DFT results

Q: What does r2SCAN give for TiNbSbO6 (P-1)?
A: The ΔEf is -2.64 eV atom⁻¹.